Simulation summary

the reaction O3* → O2* + O* on Ir(111) precovered with 5.8 O per nm², 1.03 nm² cell by RPBE//rev-vdW-DF2 (remark: an adsorbed state may be short-lived; it may split as it lands; no saddle was found on the path) -> energy of the highest point on the proposed path relative to the adsorbed reactant 0.00 eV
NH decomposition (NH* → H* + N*) over Mo(110) already covered by 12.5 NH per nm², 1.12 nm² cell by rev-vdW-DF2 (remark: this method missed its lab check on clean surfaces' barriers) -> reverse activation energy relative to the separately adsorbed products 1.56 eV, ΔΔE_TS (covered − clean, each vs. gas phase) 1.08 eV
the gas-phase dissociative electron attachment e⁻ + SbH2(vinyl) → SbH(vinyl)⁻ + H by r2SCAN-D4//ωB97X-D3(BJ) (remark: not checked against measurements) -> Eth (thermochemical, 0 K) 1.33 eV
gas-phase reaction CoCl2(AsH3) → CoCl2 + AsH3 by a collision-limit estimate on ωB97M(2)//PBE0-D3(BJ) (remark: not checked against measurements) -> log10 of the upper-bound first-order rate constant (s⁻¹) in the high-pressure limit at 200 °C 10.1, log10 of the upper-bound first-order rate constant (s⁻¹) in the high-pressure limit at 300 °C 11.1, log10 of the upper-bound first-order rate constant (s⁻¹) in the high-pressure limit at 400 °C 11.8
extra K atom in organosilicate glass (SiCOH) with CH2 as a quarter of its bridges, charge +1, mean over cells by r2SCAN meta-GGA (remark: not checked against measurements; the glass is a bond-switching model) -> Em for migration 10 Å away from the lowest-energy site 1.00 eV
RuCp2 adsorbed on bare GaN(10-10), coverage 1.01 per nm², intact by HSE06-D3//r2SCAN+rVV10 (remark: not checked against measurements; partly dissociated, with a bond stretched by over 18%) -> E_ads (negative for stable adsorption) -1.87 eV
initially bare W(110), then modified (added Cl: 7.1 per nm²), recoil ejection of Cl from the surface, kick along the outward normal to the Cl atom, which has 3 Cl-W bonds to the surface and is outermost, 0.85 nm² cell at 0 K by PBEsol on r2SCAN geometries (remark: the same calculation in r2SCAN missed its lab check on differences between elements' cohesive energies) -> energy cost of removing a neutral chlorine atom with all atomic positions fixed 4.32 eV
free-standing (110) slab of tetragonal (P42/nmc) HfO2 with 4 cation layers, indexed on a 3.6 × 3.6 × 5.2 Å cell, bare, held to its symmetry by HSE06 on r2SCAN+rVV10 geometries (remark: not checked against measurements; keeps its phase only while its symmetry is held) -> surface energy per unit area (mean of both faces) 2.10 J m⁻², excess energy over the monoclinic bulk crystal (space group P21/c) 1005.2 meV per cation, absolute value of the vacuum-level discontinuity across the film 0.00 eV
amorphous SiO2 with 4.1 OH per nm², band of the rock of CH3 bonded to Si (mixed with the antisymmetric Si-C stretch of CH3 bonded to Si; the 3rd highest in wavenumber of 3 such; 3 modes per cell) at the reacting site after the step O-H* + SiMe3(OEt) → O-SiMe3* + EtOH, 1.5 nm² cell by r2SCAN+rVV10 (remark: such values missed their lab check in r2SCAN+rVV10; one small patch, and a learned potential made the glass; the product may have lower forms) -> mean harmonic wavenumber weighted by IR intensity 695 cm-1, harmonic frequency with H replaced by D 556 cm-1
gaseous CrOCl4⁻, doublet, anion of: tetrachlorooxochromium by ωB97X-D3(BJ) -> Hirshfeld charge q(Cr) 0.51 e, Hirshfeld charge q(O) -0.23 e, Hirshfeld atomic charge of each Cl -0.32 e, Hirshfeld spin population on the Cr atom 1.15, Hirshfeld spin population on the O atom -0.18, spin population (Hirshfeld) of each chlorine atom 0.01
STO (SrTiO3) in Pm-3m, no. 221, cleavage fracture on (100) planes, cubic perovskite structure, cut between atomic planes 1.95 Å apart, with Sr and O outermost on one side and Ti and O on the other by PBEsol on rescaled r2SCAN geometries (remark: not checked against measurements; in r2SCAN the structure is unstable, or nearly so, even before it's strained; may depend on the slab's thickness) -> relaxed work of separation W_sep in the 1×1 surface cell (both surfaces combined) 2.28 J m⁻², unrelaxed work of separation (both surfaces combined) 2.68 J m⁻²
substrate-free ZrO2 film with a thickness of 6 cation layers, cut parallel to the (001) plane of the polar Pca21 crystal, polar axis c, with 1 HF taken up on each face per 27 Å² cell, faces named by its polarization as cut by r2SCAN+rVV10 (remark: not checked against measurements; the film left that phase as it relaxed, and what it became depends on the search) -> separation of cation layers 1 and 2 (layer 1 at the face with positive polarization charge) 2.646 angstrom, separation of cation layers 2 and 3 (layer 1 at the face with positive polarization charge) 2.649 angstrom, separation of cation layers 3 and 4 (layer 1 at the face with positive polarization charge) 2.648 angstrom, separation of cation layers 4 and 5 (layer 1 at the face with positive polarization charge) 2.647 angstrom, separation of cation layers 5 and 6 (layer 1 at the face with positive polarization charge) 2.651 angstrom
gas-phase reaction Sn(NEtMe)4 + NH3 → Sn(NH2)(NEtMe)3 + HNEtMe by ωB97M(2)//PBE0-D3(BJ) (remark: not checked against measurements; the barrier from the reactants' complex may be much higher) -> Δ‡H (one step, 298 K, from separated reactants) 38.7 kJ mol⁻¹
beta-gallium(III) oxide in C2/m, no. 12, As_O defect, on the O site with 3 Ga neighbours at a mean 1.91 Å, net spin 1 μB at charge +2 and 0 μB at charge +1, in a metastable form at charge +1 by r2SCAN meta-GGA (remark: one charge is never the lowest (negative U); such barriers missed their lab check, and real ones can be far lower) -> classical thermal barrier for electron capture from the 1D configuration-coordinate model, starting charge state +2 0.09 eV, Marcus-theory energy barrier to electron capture, initial charge +2 0.09 eV
beta-silicon nitride, O_i-O_i complex, charge -1, spin 1/2, about C1 symmetry, nucleus: Si with 1 O at 1.59 Å and 3 N at 1.69 to 1.71 Å, 1.71 Å from the atom with the most spin by HSE06 hybrid DFT (remark: the isotropic part lacks core polarization) -> isotropic ²⁹Si hyperfine parameter A_iso 22.7 MHz, silicon-29 dipolar hyperfine coupling constant (A∥ − A_iso)/2 -1.92 MHz
clean Si(111)-2×2 with adatoms, band of the Si-B stretch of BH3 bonded to Si (mixed with the motion of the slab's own bonds; one mode per cell) at the reacting site after the step B2H6(g) → BH3* + BH3(g) (at an adatom and the nearest rest atom (bare Si and bare Si)), 1.5 nm² cell by r2SCAN+rVV10 (remark: the product may have lower forms) -> ω_harm 542 cm-1, harmonic frequency with H replaced by D 509 cm-1
aqueous equilibrium [Hf(OH)2(H2O)6]²⁺ + NO3⁻ + H⁺ ⇌ [Hf(NO3)(OH)(H2O)5]²⁺ + 2 H2O, ligand, in any protonation state: nitrate by ωB97M-V/C-PCM//B3LYP-D4 with no outer waters and a literature proton hydration energy (remark: not checked against measurements, and ωB97M-V/SMD's mean absolute error on binding constants is 8.1 log units) -> logarithmic equilibrium constant log K at 25 °C -0.4
the gas-phase reaction BCl3(NMe3) → BCl3 + NMe3 by CCSD(T)//PBE0-D3(BJ) -> enthalpy of bond dissociation at 298 K 137.2 kJ mol⁻¹
(210) surface of rock salt (Fm-3m) MgO, with water at a chemical potential of -1.0 eV from a free molecule's energy at 0 K, lowest termination found by r2SCAN+rVV10 (remark: not checked against measurements) -> water coverage 10.2 H2O per nm²
amorphous InGaZnO_x (In/Ga/Zn molar ratio 1/1/2), O atom (bonded to 1 In, 1 Ga and 1 Zn at 1.82 to 2.08 Å), defect-free, quenched sample 1 by r2SCAN with semicore states (remark: such values missed their lab check; a learned potential made the glass) -> ¹⁷O QCC (C_Q) 4.87 MHz
zinc blende Ge0.5Si0.5 in F-43m, no. 216, Ca_Si defect, ordered model, neutral, Ca relaxed off the site by HSE06 hybrid DFT (remark: rough, as its electronic state depends on the k-points; rough, as it relaxed to another structure than r2SCAN's; that move may be an artifact of one k-point; rough, as its distortion may be an artifact of one k-point) -> shortest Ca–Ge distance among the neighbors of Ca and of its initial site 2.86 angstrom, Ca–Ge stretching force constant for the nearest Ge among the neighbors of Ca and of its initial site 4.6 eV/Å², distance r(Ca–Ge) for the 2nd to 3rd nearest of the Ge atoms adjacent to Ca or to its site before relaxation 2.88 angstrom, Ca–Ge stretching force constant for the 2nd to 3rd nearest Ge atoms among the neighbors of Ca and of its initial site 3.5 eV/Å², calcium–germanium separation for the 4th closest Ge in the combined coordination environment of Ca and its unrelaxed site 2.98 angstrom, stretching constant k(Ca–Ge) for the 4th nearest Ge among atoms neighboring Ca or its starting site 2.5 eV/Å²
amorphous InGaZnO4 of low density (5.53 g/cm³), O atom (of a hydroxyl; neighbours Zn at 2.12 Å (which has 4 O), In at 2.17 Å (5 O), In at 2.21 Å (6 O); H at 0.986 Å; 0.99 Å from the defect) at interstitial H (charge +1; as a hydroxyl; nearest metals In at 2.5 Å, Zn at 2.6 Å, In at 2.6 Å, Zn at 2.7 Å and Ga at 2.9 Å), 1 eV broadening, energy scale calibrated to ZnO's measured peak by r2SCAN with half a core hole (remark: not checked against measurements; a learned potential made the glass; includes a lasting rearrangement of the glass) -> O K-edge XANES peak cross-section (only peak) 1.28 Mb
the aqueous cleavage of the Si-N bond of Si(NH2)2F-NHSiH3 (a cluster model of silicon nitride) by OH⁻, 2 further explicit waters, etchant at 1 mol/L, associative path by B3LYP-D4/C-PCM (remark: this method missed its lab check; ωB97M-V's Si-N barriers are far below those from measured etch rates) -> Gibbs free energy at 25 °C of the upper point relative to the lower point (points taken from the ωB97M-V barrier) 53.7 kJ mol⁻¹
2H-WSe2 (space group P63/mmc) with Nb replacing 4.17% of the W atoms (6.7×10²⁰ cm⁻³), bulk layered crystal, periodic array of neutral dopants, at the undoped r2SCAN+rVV10 lattice, no spin-orbit coupling by LAK on r2SCAN+rVV10 geometries (remark: not checked against measurements; the sampled k-points may miss some valleys) -> penetration of the Fermi level into the valence band 0.273 eV, Fermi level position below the conduction band minimum 1.432 eV
Re substituting for Mo in free-standing monolayer 2H-MoTe2 by dielectric-dependent range-separated hybrid r2SCAN (remark: such values missed their lab check) -> (+/0) CTL above the VBM 1.05 eV, (+/0) CTL below the CBM 0.85 eV, ε(+1/0) − E_vac -4.34 eV, (0/-) CTL above the VBM 1.61 eV, (0/-) CTL below the CBM 0.29 eV, ε(0/-1) − E_vac -3.79 eV
Ba4Bi3 in I-43d, r2SCAN structure by HSE06 + Boltzmann transport with a constant mean free path (remark: the same calculation in r2SCAN missed its lab check; without dispersion, so weakly bound layers or chains may lie too far apart) -> ordinary RH at 295 K (low-field limit, negative if electron-like) 16.4 ×10⁻¹⁰ m³/C
solid Al(thf)Cl3, molecular crystal, space group P21, hypothetical packing copied from the Ga analogue by rev-vdW-DF2 (remark: this method missed its lab check on differences between like compounds; melting and decomposition are ignored; this method overstates metal-organics' vapor pressures, on average over tenfold; this functional's sublimation energies depend on the pseudopotentials) -> decimal logarithm of the saturated vapour pressure in Pa at 25 °C -2.1, decimal logarithm of the saturated vapour pressure in Pa at 75 °C 0.5, decimal logarithm of the saturated vapour pressure in Pa at 125 °C 2.3, decimal logarithm of the saturated vapour pressure in Pa at 175 °C 3.8, sublimation temperature T_sub at a vapour pressure of 1 mmHg 392 K
amorphous InGaZnO_x (In/Ga/Zn molar ratio 2/1/1), In atom (bonded to 6 O; 2.62 Å from the defect) at interstitial H (charge +1; as a hydroxyl; nearest metals In at 2.6 Å, In at 2.7 Å, In at 2.7 Å, Zn at 2.8 Å and Ga at 3.2 Å) by r2SCAN meta-GGA (remark: not checked against measurements; a learned potential made the glass; without the cell's charged background, about 0.2 eV higher per unit of positive charge; with the core hole its sign may differ) -> initial-state In 1s core-level binding energy shift relative to the In average in the defect-free film 0.12 eV, initial-state chemical shift of the In 1s XPS binding energy from the same atom's defect-free value 0.37 eV
cleavage of the SnClI2–Cl bond in gas-phase SnCl2I2 by CCSD(T)//ωB97X-D3(BJ) (remark: not checked against measurements) -> energy required to break the bond at T = 0 K 3.46 eV
amorphous In-Ga-Zn oxide (In:Ga:Zn = 3:1:2), In atom (bonded to 5 O; to 6 O without the defect; 2.51 Å from the defect) at an O vacancy (charge +2; the missing O was bonded to 2 In and 2 Zn; nearest metals Zn at 2.1 Å, In at 2.4 Å, In at 2.5 Å, Zn at 2.5 Å and In at 3.2 Å) by HSE06 on r2SCAN geometries (remark: such values missed their lab check, which had only other elements; a learned potential made the glass; the sign means little, as η is near 1) -> ¹¹⁵In NQCC (C_Q) -254 MHz
gas-phase EI fragmentation GeHI2 + e⁻ → [GeI2]⁺ + H + 2e⁻ by CCSD(T)//ωB97X-D3(BJ) (remark: not checked against measurements) -> Eth (thermochemical, 0 K) 10.43 eV
reaction Co(acac)3(g) + 2 SiHCl3(g) + 13/2 H2(g) → CoSi2(s) + 2 CH2CO(g) + 5 C2H4(g) + CO(g) + 6 HCl(g) + 3 H2O(g), acac: acetylacetonate by RPBE//rev-vdW-DF2 (remark: this method missed its lab check, putting depositions too far uphill) -> electronic energy of reaction 6.63 eV, thermodynamic driving force as ΔG of reaction at 200 °C, each gas at 1 bar 0.32 eV, thermodynamic driving force as ΔG of reaction at 300 °C, each gas at 1 bar -1.00 eV, thermodynamic driving force as ΔG of reaction at 400 °C, each gas at 1 bar -2.29 eV